1. As<sub>6</sub>KRbSi<sub>6</sub> in Pm, no. 6: r2SCAN+rVV10 volume 25.7 Å³ per atom
2. CsPZn in Cmcm, no. 63: HSE06 hybrid DFT volume 45.1 Å³ per atom
3. Cr<sub>7</sub>Cs<sub>6</sub>Te<sub>10</sub> in Amm2, no. 38: r2SCAN meta-GGA volume 38.1 Å³ per atom
4. BHO in Pmmn, no. 59: HSE06+D3 volume 10.4 Å³ per atom